First-principles data

## InGaZnO<sub>4</sub> (amorphous, quench rate = 3 K/ps), O atom (bonded to 2 In, 1 Ga and 1 Zn; 2.99 Å from the defect) at an O vacancy (charge +2; the missing O was bonded to 2 In and 2 Ga; nearest metals Ga at 2.0 Å, Ga at 2.3 Å, In at 2.5 Å, In at 2.5 Å and Ga at 3.0 Å)
DFT (r2SCAN) results
remark: not checked against measurements; a learned potential made the glass; without the cell's charged background, about 0.2 eV higher per unit of positive charge; with the core hole its sign may differ
initial-state O 1s core-level shift (CLS) from the mean O binding energy in the defect-free film: 0.08 eV
initial-state oxygen 1s core-electron binding energy minus that of the same atom without the defect: 0.07 eV